Simulation summary

Compound	Space group	System	Functional	Remark	Result
Cr1 Cs2 H6 Mg1	P-3m1, #164	-	SevenNet-l3i5 (machine-learned potential)	-	C44 6.58 GPa; ν (Hill average) 0.228; aggregate compressional wave velocity VP 2.811 km/s; polycrystalline transverse sound velocity 1.669 km/s; Debye temperature from elastic constants 210.2 K
Ag2 K1 O4 V1	I-42m, #121	-	HISS	-	calculated smallest direct gap 3.758 eV
sodium tetrachlorogallate (NaGaCl4)	P2_12_12_1, #19	K-on-Na substitution (K_Na), 1-in-4 replacement	PET-OMat-S (machine-learned potential)	-	ΔE_sub -0.5 eV
(11-20)-oriented ordered LiBa0.5Sr0.5Sb surface	P-3m1, #164	7.2 Å thick	HSE	-	calculated band-gap energy 1.3 eV
ordered Ag2HgSi0.5Ge0.5Se2Te2	C2, #5	-	GGA-PBEsol	-	atomic volume 28 A^3/atom
MgNi4Zn	F-43m	In substituting for Zn, 1 in 4	SCAN	doubtful: it includes the strain energy of another functional's geometry	ΔE_sub -0.2 eV
P1 Sc3 Te1	P2_1/m, #11	Br-on-Te substitution (Br_Te), 1-in-6 replacement	r²SCAN	-	lattice constant a 6.437 Å; unit cell dimension b 3.902 Å; lattice parameter c 8.675 Å; average of the 8 shortest interatomic distances from the doping site 3.091 Å; ΔV/V (per-atom volumes) -0.465 %
Ba3LaAu4	P4/mmm	-	r²SCAN	-	density of electronic states g(E) within roughly 0.4 eV on either side of the Fermi level 0.735 states/eV per atom
ordered Ta0.5Nb0.5As0.5P0.5	Cc, #9	Si-on-As substitution (Si_As) (site 1 of 2), 1-in-8 replacement	N12	-	ΔE_sub 0.6 eV
Au7AgIn2Sn2	C2/m	Al substituting for Sn, 1 in 4	r²SCAN	-	ΔE_sub 0.2 eV
Ge4 Pd2 Sc3	C2/m, #12	-	r²SCAN	-	lattice constant a 10.55 Å; unit cell dimension b 4.079 Å; lattice parameter c 7.940 Å
K1 La1 Mn1 O5 Y1	Imm2, #44	-	optB86b-vdW	-	net magnetic moment μ 0.4 Bohr magnetons per atom
Cs2 F6 Na1 Ti1	Fm-3m, #225	-	r²SCAN	-	heat of formation -3.3 eV per atom
Ag4 Pd1 Sr1	P-6m2, #187	neutral Ag antisite on the Pd site (Ag_Pd), supercell size: 36 atoms, reference: pure elements	r²SCAN	-	E_f 0.6 eV
Hf2 Te6 V1	P-1, #2	Fe-on-vanadium substitution (Fe_V), 1-in-4 replacement	r²SCAN+rVV10	doubtful: it includes the strain energy of another functional's geometry	ΔE_sub -1.0 eV
Ba2 Br2 C1 N2	C2/m, #12	neutral Ba vacancy (V_Ba), supercell of 28 atoms	GGA-PBEsol	-	calculated largest Eg near the Fermi energy 3.900 eV; calculated occupied-unoccupied gap 0.000 eV